First-principles data

* monoclinic GaInN2 (space group Cm, #8): DFT (PBEsol) volume 13.4 Å³ per atom